Computed values

anti-CdCl2-type Cs2O by DFT-r2SCAN => bulk modulus 9 GPa
niobium silicide Nb6Si in C2/m by DFT-r2SCAN => density 7.91 g/cm³, energy above competing phases 52 meV/atom, cohesive energy 6.41 eV/atom, states at Fermi level 0.86 per eV per atom